hydroxylated cubic bixbyite In2O3(111) (3.4 bridging OH/nm²), O atom (in C2H6InO3; bonded to 2 O) of the adsorbed product of the step O-InMe2* + O3 → O-InMe(CH2-OOOH)* (earlier: InMe3 binds at O-H and loses Me as CH4), surface concentration Γ = 0.56 nm⁻²; HSE06 ΔSCF on r²SCAN+rVV10 geometries (remark: not checked against measurements; the product may have lower forms; less sure, as electrons probably drifted into a level that the hole pulls down); ΔBE(O 1s) relative to the O atom bonded to 2 O atoms in O3(g): -8.16 eV
aqueous conversion of [Bi(C2H7NO)(OH)(H2O)3]²⁺ (pentagonal pyramidal, singlet, ligand bound by 1 alcohol OH and 1 amine N, protonated at coordinated alcohol O) to [Bi(C2H6NO)(H2O)5]²⁺ (pentagonal bipyramidal, singlet, ligand bound by 1 alcohol O and 1 amine N), balanced by liquid water; ligand, in any protonation state: ethanolamine; ωB97M-V/SMD//B3LYP-D4 with 12 explicit outer waters and a learned potential's vibrations (remark: not checked against measurements; unsure by about 10 kJ/mol); standard-state Gibbs free energy change (25 °C): 6.0 kJ mol⁻¹
B1 magnesium oxide, Co atom occupying a Mg lattice site (CoMg), charge 0, spin 3/2, about D2h symmetry, nucleus: O with 5 Mg at 2.08 to 2.10 Å and 1 Co at 2.13 Å, 2.13 Å from the atom with the most spin, mean of 4 alike; r²SCAN on HSE06 geometries (remark: in a test radical the isotropic part was over 25% off the all-electron value); isotropic hyperfine interaction with the oxygen-17 nucleus: -13.5 MHz; axial component of the ¹⁷O hyperfine tensor, (A∥ − A_iso)/2: -3.09 MHz
amorphous In-Zn mixed oxide with a molar In-to-Zn ratio of 5:1, O atom (neighbours In at 2.05 Å (which has 5 O), In at 2.16 Å (5 O), Zn at 2.16 Å (5 O), Zn at 2.30 Å (4 O); 2.85 Å from the defect) at an O vacancy holding one H (charge +1; as H on metal; the missing O was bonded to 2 In and 1 Zn; nearest metals Zn at 1.9 Å, In at 2.2 Å, In at 2.5 Å, Zn at 3.2 Å and In at 3.2 Å); LAK ΔSCF on r²SCAN geometries (remark: not checked against measurements; a learned potential made the glass; without the cell's charged background, about 0.2 eV higher per unit of positive charge); O 1s XPS binding energy shift vs. the mean over O atoms in the defect-free film: -0.10 eV
baddeleyite (zirconia), Ti–Sc complex (TiZr–ScZr), charge 0, spin 1/2, about C1 symmetry, nucleus: Ti with 7 O at 1.81 to 2.44 Å, part of the defect, 4.21 Å from the atom with the most spin; PBEsol on HSE06 geometries (remark: not checked against measurements; a lower, rearranged state exists); nuclear quadrupole coupling constant C_Q of ⁴⁷Ti: 19.9 MHz
bare Re(0001), ordered monolayer of the phosphonic acid C12H27O3P (R-PO(OH)2 → RPO3H* + ½ H2, R = dodecyl); optB88-vdW on rev-vdW-DF2 geometries (remark: this kind of calculation missed its lab check); packing density with the lowest energy per molecule among 3.81, 4.36 and 5.08: 4.36 molecules/nm²
wurtzite AlN (P63mc), C on N's site next to Li on Al's site, charge -2, spin 1/2, about C3v symmetry, nucleus: Al with 1 C at 1.89 Å and 3 N at 1.89 to 1.94 Å, 1.89 Å from the atom with the most spin, mean of 3 alike; PBEsol on HSE06 geometries; ²⁷Al C_Q: -9.85 MHz; N↑ − N↓ in the atom's Voronoi cell: 0.014 electrons
Cr monomer at an A step (square microfacet) on Ag(111); transition-state theory on r²SCAN+rVV10 (remark: this method missed its lab check on barriers); k_hop,down per path (T = 25 °C): 41000 s⁻¹; k_hop,down per path (T = 100 °C): 1.4e+06 s⁻¹; k_hop,down per path (T = 250 °C): 8.2e+07 s⁻¹; k_hop,down per path (T = 400 °C): 7.7e+08 s⁻¹
GaN (gallium nitride) (P63mc, No. 186), Cu interstitial at the c-type screw TD, b = [0001], u = [0001], lowest-energy core of those found, linear defect density 1/(10.4 Å); dielectric-dependent r²SCAN hybrid on r²SCAN geometries (remark: the same calculation in r2SCAN missed its lab check in Si); dislocation binding energy of the defect with charge +1, positive if attractive: 3.34 eV
Ti3SiC2 (titanium silicon carbide) (P63/mmc, No. 194), Os diffusion via vacancies, substituting for Si, as a complex with a vacant Si site; optB86b-vdW on r²SCAN geometries (remark: not checked against measurements; activation energies built on it missed their lab check); migration barrier within the (001) plane: 0.77 eV; peak energy of the highest impurity–vacancy exchange step, measured from the most strongly bound impurity–vacancy pair: 0.54 eV
hexagonal lanthanum oxide, Fe atom occupying a La lattice site (FeLa), spin-polarized, total moment 7 μB at charge state +2 and 6 μB at charge state +1; DD-r²SCAN (remark: one vibration describes it poorly; such values missed their lab check); S_HR in charge state +2, from the geometry of charge state +1: 52; ħΩ (charge +2, +2/+1 configuration coordinate): 16 meV; S_HR in charge state +1, from the geometry of charge state +2: 57; ħΩ (charge +1, +2/+1 configuration coordinate): 20 meV; emission linewidth at 0 K for electron capture by the +2 charge state: 0.44 eV
reaction Ru(EtCp)(dmpd)* → Ru(CH3C(CH)CHC(CH2)CH3)(EtCp)* + H* on Ru(10-15) precovered with 5.9 CO per nm², 1.69 nm² cell, dmpd: 2,4-dimethylpentadienyl; RPBE//rev-vdW-DF2 (remark: the barrier may be too high, as the path starts above the reactants' lowest state; the top lies below the separated reactants or products); change in apparent activation energy relative to the clean surface, both measured from the gas phase: 1.42 eV
4H-silicon carbide, Be atom occupying a C lattice site (BeC), 4H polytype, charge +1, spin 3/2, on the quasi-cubic site of C, about C3v symmetry, nucleus: C with 4 Si at 1.87 to 1.89 Å, 3.17 Å from the atom with the most spin, mean of 3 alike; HSE06 (remark: this charge is never the stable one); principal ¹³C hyperfine coupling constant of smallest magnitude: 2.78 MHz; ¹³C hyperfine principal value A_2 (intermediate in magnitude): 3.45 MHz; ¹³C hyperfine tensor eigenvalue with the largest absolute value: 8.91 MHz; part of the ¹³C hyperfine constant a_iso due to core-electron spin polarization: -2.00 MHz
ZnO (zinc oxide) (P63mc, No. 186), wurtzite, equibiaxial tensile strain in the (11-20) plane, out-of-plane stress relaxed; r²SCAN; strain along the plane normal under 15% biaxial strain: -7.2 %; strain along the plane normal under 16% biaxial strain: -7.7 %
aqueous reaction SiF3-NHSiF3 + F⁻ (Si–N cleavage, SiN_x cluster model), microsolvated by 3 extra waters, 1 mol/L etchant, associative route; PBE0-D3(BJ)/SMD//B3LYP-D4 (remark: this method missed its lab check; the change with temperature is unreliable; ωB97M-V's Si-N barriers are far below those from measured etch rates); log10 k (Eyring, per bond, k in s⁻¹, 80 °C, 1 M etchant): 4.6
the reaction Sc(Me-amd)Cp2* → Sc(CH3NC(CH3)NCH2)Cp2* + H* on Al/Sc-terminated Al3Sc(111) precovered with 2.0 Me-amd per nm², 2.03 nm² cell, Me-amd: N,N'-dimethylacetamidinate; rev-vdW-DF2 (remark: this method missed its lab check on clean surfaces' barriers); forward barrier E_a,fwd, referenced to the adsorbed reactant: 1.22 eV; saddle-point energy with respect to the gaseous reactant: 0.38 eV
IrSi (iridium monosilicide) (Pnma, No. 62), He at an interstitial site (He_{i}), lowest-energy site, He coordinated by 4 Si and 5 Ir, relative to He gas; RPBE on rescaled r²SCAN geometries (remark: not checked against measurements); heat of solution without zero-point correction: 3.46 eV; solution energy with zero-point vibrational energy (ZPVE) evaluated at the r2SCAN level: 3.60 eV
sphalerite zinc selenide, Li–In complex (LiZn–InZn), charge 0, Cs symmetry, local vibrational mode: the highest of 3; r²SCAN; harmonic isotope shift for ⁷Li → ⁶Li substitution at the defect Li site: 30.5 cm⁻¹
monoclinic hafnium oxide (P21/c, No. 14), N–Ti complex (N_{i}–Ti_{Hf}), charge 0, spin 1/2, about C1 symmetry, nucleus: N with 1 O at 1.32 Å, 1 Ti at 2.04 Å and 2 Hf at 2.24 to 2.45 Å, part of the defect and with the most spin; r²SCAN on HSE06 geometries (remark: this charge is never the stable one; in a test radical the isotropic part was over 25% off the all-electron value); isotropic hyperfine parameter A_iso of ¹⁴N: 31.4 MHz; ¹⁴N anisotropic hyperfine constant b (A∥ = a + 2b): 28.7 MHz
α-cristobalite SiO2 (101) with silanol number α_OH = 4.9 nm⁻² (single silanols), surface O atom (bonded to Si, and to Hf of the adsorbate; 0.3 Å below the adsorbate-free surface's top heavy atom) beside the adsorbed product of the step O-Hf(NEtMe)3* + H2S → O-Hf(NEtMe)2(SH)* + HNEtMe (earlier: Hf(NEtMe)4 binds at O-H and loses NEtMe as HNEtMe), surface concentration Γ = 0.61 nm⁻²; r²SCAN ΔSCF on r²SCAN+rVV10 geometries (remark: its lab check passed, but had no case like this; the product may have lower forms); O 1s BE (vs. E_vac of the adsorbate-free surface, one-point calibration to experiment): 536.38 eV; XPS chemical shift of O 1s from the substrate component: -1.60 eV; ΔBE_initial(O 1s) vs. substrate peak: -0.90 eV; final-state contribution to the O 1s core-level shift relative to the substrate peak: -0.70 eV
CH3CHCH3(ads) → CH3CCH3(ads) + H(ads) on Al-terminated NiAl(100); optB88-vdW//rev-vdW-DF2 (remark: the same calculation in rev-vdW-DF2 missed its lab check); forward barrier E_a,fwd, referenced to the adsorbed reactant: 1.20 eV
reaction Rh(hfac)(CO)2* → Rh(CO)2* + hfac* on Rh(211) precovered with 10.1 H per nm², 1.78 nm² cell, hfac: hexafluoroacetylacetonate; harmonic transition-state theory on RPBE//rev-vdW-DF2 (remark: the barrier may be far too high, as the path may not begin at the reactant's lowest pose; DFT didn't follow the whole path; may be too fast, as any rise to the separated fragments isn't counted; the reactant is unbound in this method, so this means little); log10 of the rate constant of the forward reaction in s⁻¹ at 200 °C: 7.0; log10 of the rate constant of the forward reaction in s⁻¹ at 300 °C: 8.2; log10 of the rate constant of the forward reaction in s⁻¹ at 400 °C: 9.0
an extra Co atom in amorphous Y2O3, charge 0, mean over cells' lowest sites; r²SCAN+rVV10 on r²SCAN geometries (remark: not checked against measurements; a learned potential made the glass; the glass settled further in some cells); solution energy referenced to bulk Co: 1.66 eV; E_sol (ref. free Co atom): -3.23 eV
entrance-channel complex of the gas-phase SiH2Br2 + AlH3 → SiH3Br + AlH2Br exchange reaction, spin multiplicity 1; ωB97M-V//ωB97X-D3(BJ) (remark: not checked against measurements); H − H(separated reactants) at 298 K: -33.4 kJ mol⁻¹
the aqueous cleavage of the Ti-N bond of Ti(OOH)(OH)2-NHTi(OH)3 (a cluster model of titanium nitride in peroxide) by H2O2 (keeping its O-O bond), 3 further explicit waters, etchant at 1 mol/L, a path on which the metal first binds the new group; ωB97M-V/C-PCM//B3LYP-D4 (remark: this method missed its lab check; the vibrations don't confirm a saddle; includes the metal's uptake of water; the metal may hold too few waters; forms with a further bridge, which can be much lower, were left out); Gibbs free energy of the fourth transition state (Ti-N bond cleavage) relative to the separated reactants at 25 °C: -12.4 kJ mol⁻¹
TiFI3 + HF → TiF2I2 + HI protolysis transition state in the gas phase, singlet PES; ωB97X-D3(BJ); abs(ν_imag): 797 cm⁻¹; total Hirshfeld charge of the reactant 1 fragment: 0.05 e
diamond-cubic Ge (Fd-3m), Ta on Ge's site, at the measured lattice, charge -1, spin 1, about Td symmetry, nucleus: Ge with 3 Ge at 2.44 Å and 1 Ta at 2.52 Å, 2.52 Å from the atom with the most spin, mean of 4 alike; r²SCAN on HSE06 geometries; N↑ − N↓ in the atom's Voronoi cell: 0.047 electrons
InGaZnO4 (space group R3m) doped with 1.4×10²¹ cm⁻³ Ta on 11.1% of the Zn sites, crystalline, separate Ga and Zn layers, periodic dopants (q = 0, site sym. m), undoped r2SCAN cell, w/o SOC; HSE06 on r²SCAN geometries (remark: not checked against measurements; another form is close in energy, and other methods may prefer it); folding-corrected band slope dE/dk at the Fermi surface relative to the undoped band's: 1.04; spectral weight retained by the unfolded band at E_F: 96 %; relative Ta weight in the band's Fermi-surface states: 1.5 %; wavefunction weight of the undoped band on the replaced atom at k_F: 1.2 %
3C-gallium phosphide, Al at an interstitial site (Al_{i}), net charge +1 per defect, number density 1 x 10^20/cm^3, scattering by free charge carriers excluded; HSE06 (partly with r²SCAN force constants) + T-matrix and Boltzmann transport (remark: the same calculation in r2SCAN missed its lab check on dopants that give free carriers; the defect's scattering is probably a little low; may not be converged in the phonon mesh); lattice thermal conductivity at room temperature with defect scattering from force-constant changes only (defect mass neglected): 35.1 W/m-K
amorphous In-Zn oxide (In:Zn = 1:2), Zn atom (bonded to 5 O; 3.75 Å from the defect) at interstitial H (charge -1; as a hydroxyl; nearest metals Zn at 2.2 Å, Zn at 2.5 Å, Zn at 2.6 Å, In at 2.8 Å and In at 2.9 Å); HSE06 on r²SCAN geometries (remark: such values missed their lab check; a learned potential made the glass; it may ionize in a larger cell; metals trap two of the electrons, and in HSE06 such forms are almost never as stable as charge +1; the sign means little, as η is near 1); C_Q(⁶⁷Zn): -12.9 MHz
NiCp(NO) adsorbed on Ni-terminated δ-Ni2Si(100) (axes b < a < c) precovered with 22.9 Ni per nm², 1.05 nm² cell; r²SCAN+rVV10//rev-vdW-DF2 (remark: the same calculation in rev-vdW-DF2 missed its lab check on clean surfaces; may include the slab's own magnetism; an adsorbate's ring lies on the surface, and has nearly left its metal); change in adsorbate binding energy from the clean surface (positive = weakened, negative = strengthened): -0.74 eV
clean RuAl(110), ordered monolayer of C6H6O (R-OH → RO* + ½ H2, R = phenyl), packing density 3.19 molecules/nm², 2 per supercell; rev-vdW-DF2 (remark: not checked against measurements; r2SCAN+rVV10's magnetism here may be an artefact); substrate work function before coating: 4.95 eV